DFT results

compound & symmetry & functional & remark & lowest optical phonon at the zone centre (negative if imaginary) [cm⁻¹] \\
\hline
MgLa2Co2 & #71 & MACE-MPA-0 (machine-learned potential) & doubtful: it relaxed to a cell whose proportions differ from the given one's by over 8% & 66.85 \\
Ti4MoNi & #123 & SevenNet-0 (machine-learned potential) & - & 71.83 \\
ZnGa4Al5 & P2/m & PBEsol & - & 31.22 \\
Ca3Zn2Ga & #123 & PBEsol & - & 85.55 \\
Hf2MoSi2 & P4/mbm & PBEsol & - & 65.57 \\
TiTaMo4 & Cmmm & PBEsol & - & 160.2 \\
TiAuAl & F-43m & EAM (force field) & - & 167.1 \\
BaPt4B4 & #87 & PET-OMat-S (machine-learned potential) & - & 74.08 \\
MgLuAlO4 & #160 & PBEsol & - & 115.1 \\
Ru2GeSi & Fm-3m & PET-OMat-S (machine-learned potential) & - & 183.0 \\
CsRbTlSb & #44 & PET-OMat-S (machine-learned potential) & - & 17.43 \\
TiCoAl & Cmcm & PBEsol & - & 180.4 \\
FePt3Cu2 & #65 & PET-OMat-S (machine-learned potential) & - & 74.58 \\
TiCuSn4 & #124 & r²SCAN & - & 53.85 \\
Zr2Rh2In & P4/mbm & PBEsol & - & 76.65 \\
SrZrPd2 & #123 & MACE-MPA-0 (machine-learned potential) & - & 69.97 \\
Zr5NO2 & #15 & PBEsol & - & 116.0 \\
La5SnTe4 & #87 & MACE-MPA-0 (machine-learned potential) & - & 50.68 \\
Ti6AuGa5 & #71 & PBEsol & - & 85.34 \\
NbMoCo4 & P-3m1 & PBEsol & - & 61.31 \\
La3BiSe2 & #164 & SevenNet-l3i5 (machine-learned potential) & - & 64.08 \\
Ca2PbBr6 & C2/m & rVV10 & - & 15.26 \\
FeRh2Al8 & #71 & MACE-MPA-0 (machine-learned potential) & not the ground state & -58.96 \\
Mg4Sc3Ag & #123 & SevenNet-l3i5 (machine-learned potential) & - & 56.93 \\